First-principles data

| compound | symmetry | case | functional | remark | result | experimental value |
|---|---|---|---|---|---|---|
| ZrTi3O8 | Cmmm | Zr_Ti⁰ (site 2 of 2), 24-atom host supercell | mBJ | - | calculated widest gap near the Fermi level 3.065 eV; calculated gap between filled and empty levels 3.065 eV | - |
| GeSi9 | R3m | P_Si (site 4 of 9), site fraction 1/27 | LDA | - | calculated widest gap near the Fermi level 0.444 eV; calculated gap between filled and empty levels 0.000 eV | - |
| ZrGe3O8 | Pmmm | - | PBE0@PBE | - | calculated widest gap near the Fermi level 3.755 eV; calculated gap between filled and empty levels 3.755 eV | - |
| LiAlO2 | P41212 | N substituting for O, 12.5% N | PBEsol | - | calculated widest gap near the Fermi level 2.965 eV; calculated gap between filled and empty levels 0.632 eV | - |
| InS | - | P substituting for S in a sheet, 12.5% P | HSE06 | - | calculated widest gap near the Fermi level 1.113 eV; calculated gap between filled and empty levels 0.799 eV; net spin moment of the cell 1 μB; largest spin moment on one atom 0.277 μB | - |
| Si2SnGeO8 | Cmm2 | v_Si⁰ (site 2 of 2), 24-atom host supercell | HSE03 | - | calculated widest gap near the Fermi level 2.386 eV; calculated gap between filled and empty levels 0.434 eV; net spin moment of the cell 4 μB; largest spin moment on one atom 0.687 μB | - |
| GeSiO4 | Cmmm | N substituting for O (next to 1 Ge and 2 Si), under +2% of biaxial strain in the (001) plane ({001} on the underlying tetragonal axes), 12.5% N | HSE06@PBE | doubtful | calculated widest gap near the Fermi level 2.467 eV | - |
| Ge5HfN8 | I-4 | Al_Ge (site 2 of 2), site fraction 1/10 | PBEsol | - | calculated widest gap near the Fermi level 1.835 eV; calculated gap between filled and empty levels 0.000 eV | - |
| ZnIn2Se4 | I-4 | under -1% of biaxial strain in the (001) plane | LDA | - | calculated widest gap near the Fermi level 0.875 eV; calculated gap between filled and empty levels 0.875 eV | unstrained ZnIn2Se4 (defect chalcopyrite, I-4): band gap = 1.82 eV (298 K) |
| HgZn3S2Se2 | Pmm2 | - | WC | - | calculated widest gap near the Fermi level 0.586 eV; calculated gap between filled and empty levels 0.586 eV | - |
| Ga4Se3S | P3m1 | As_S, site fraction 1/4 | r²SCAN+D3(BJ) | - | calculated widest gap near the Fermi level 1.018 eV; calculated gap between filled and empty levels 0.000 eV | - |
| Hf2ZrSe6 | P-3m1 | Hf_Zr⁰, 36-atom host supercell | PBEsol0 | - | calculated widest gap near the Fermi level 1.395 eV; calculated gap between filled and empty levels 1.395 eV | - |